Within DFT (PBEsol), the polar Pca2₁ phase of ZrO2 with 3.12 cat.% Sr and compensating vacancies on 1.56% of O sites (ε = 0% (biaxial), (111) film, Zr31SrO63 SQS supercell, uniform P reversal, oxygen moving across the cation planes via a Pbcm structure) (remark: not checked against measurements) is found to have an activation barrier for ferroelectric switching of 132.9 meV per formula unit, an energy offset of the reversed-polarization state from the starting state, without dopant migration of -0.1 meV per formula unit and a ½ΔP on switching, c-axis component of 64.6 μC cm⁻².
Within rev-vdW-DF2, adsorbed CHC on the Al/Sc-terminated (111) surface of Al3Sc (surface cell area 1.16 nm²) (remark: not checked against measurements; the surface itself rearranges; lies above a mixture of thinner and denser layers in rev-vdW-DF2) is found to have a mean formation energy per adsorbate at 5.2 per nm², against CH4(g) and H2(g) of 3.14 eV and a mean formation energy per adsorbate at 8.6 per nm², against CH4(g) and H2(g) of 3.52 eV.